* amorphous In-Ga-Zn-O (In:Ga:Zn = 5:1:6), Zn atom (bonded to 4 O; 3.21 Å from the defect) at interstitial H (charge -1; as H on metal; nearest metals Zn at 1.7 Å, Zn at 1.8 Å, Zn at 2.9 Å, Zn at 2.9 Å and In at 3.1 Å): DFT (r2SCAN) (remark: such values missed their lab check; a learned potential made the glass; usually not the lowest form at this charge) ⁶⁷Zn quadrupolar coupling constant C_Q 23.6 MHz, asymmetry parameter η of the electric field gradient tensor 0.44
* monoclinic hafnium oxide, oxygen–hafnium divacancy (V_O–V_Hf), O site type: 3 × Hf at mean 2.08 Å, spin polarization 1 μB at q = -1 and 0 μB at q = -2: DFT (r2SCAN) (remark: one charge is never the lowest (negative U); the host also self-traps holes; from an extrapolated curve; such barriers missed their lab check, and real ones can be far lower) classical thermal barrier for hole capture from the 1D configuration-coordinate model, starting charge state -2 0.03 eV, ΔE_b for h⁺ capture (Marcus), initial charge state -2 0.05 eV
* a single Zr adatom at a close-packed step of Ir(100): transition-state theory on RPBE with r2SCAN+rVV10's prefactor (remark: the same calculation in r2SCAN+rVV10 missed its lab check on barriers; the prefactor is assumed, and may be tenfold off) single-path rate of adatom descent at the step via atomic exchange at 25 °C 1.2e-11 s⁻¹, single-path rate of adatom descent at the step via atomic exchange at 100 °C 5.9e-07 s⁻¹, single-path rate of adatom descent at the step via atomic exchange at 250 °C 0.13 s⁻¹, single-path rate of adatom descent at the step via atomic exchange at 400 °C 120 s⁻¹
* GaAs(110) clean surface, reaction WF6 → WF5* + F* (dissociative adsorption), 1.35 nm² slab cell: rev-vdW-DF2//r2SCAN+rVV10 (remark: not checked against measurements) adsorption energy before reaction (negative if bound) -0.30 eV, reaction energy ΔE, separated reactants → product -0.21 eV
* the aqueous cleavage of the Si-O bond of Si(OSiH3)2(CH3)-OSiH3 (a cluster model of a low-k organosilicate) by H3PO4 with H3O⁺, 3 further explicit waters, etchant at 1 mol/L, its parts already together, direct path with no adduct: r2SCAN-D4/SMD//B3LYP-D4 (remark: this method missed its lab check) largest free energy barrier at 25 °C measured from the reactants or any preceding minimum 81.1 kJ mol⁻¹, per-bond log10 TST rate (rate in s⁻¹) for 1 M preassociated etchant at T = 25 °C -1.4
* titanium diboride (space group P6/mmm), boron-site osmium, rich limits from the elemental reference phases or the onset of spontaneous vacancy formation, neglecting secondary compound phases: optB86b-vdW on r2SCAN geometries (remark: not checked against measurements; may not be converged with the cell's size) dissolution energy of Os from bulk Os (Ti-rich) 6.52 eV, dissolution energy of Os from bulk Os (B-rich) 8.17 eV
* CH3CCH2 on the Al/Cu-terminated (101) facet of the θ phase of CuAl2: rev-vdW-DF2 (remark: this method missed its lab check) formation energy relative to CH4(g) and H2(g) 2.54 eV
* (100)-oriented LiF surface, ligand transfer F* + MoO2Cl2 → Cl* + MoO2FCl, which hands Cl to a top Li atom (originally bonded to 5 F), lateral cell area of 1.18 nm²: r2SCAN+rVV10 d_Cl-Li (new bond, product) 2.37 Å